Simulation summary

Calculations on tetragonal Al2CuNi2Pt (1 1 0) (P4mm) (t_film = 8.2 Å) with PBEsol yield a work function of 5.0 eV. Calculations on cubic ZnPdZrMg (1 1 0) (F-43m) (t_film = 13.7 Å) with PBEsol yield a work function of 3.9 eV.